formula & symmetry & case & functional & principal ¹⁷O hyperfine value (smallest in size) [MHz] & principal ¹⁷O hyperfine value (middle in size) [MHz] & principal ¹⁷O hyperfine value (largest in size) [MHz] & core-polarization part of the isotropic ¹⁷O hyperfine coupling [MHz] \\
\hline
α-quartz silica & - & silicon–oxygen divacancy (V(Si)–V(O)), charge -1, spin 1/2, about C1 symmetry, nucleus: O with 2 Si at 1.60 to 1.65 Å, 2.7 Å from the atom with the most spin & HSE & -3.87 & -4.08 & -9.12 & 1.16 \\
monoclinic HfO2 & P21/c & Au on Hf's site, charge -2, spin 1/2, about C1 symmetry, nucleus: O with 4 Hf at 2.10 to 2.29 Å, 4.47 Å from the atom with the most spin & HSE & -3.69 & -3.74 & -8.75 & 1.24 \\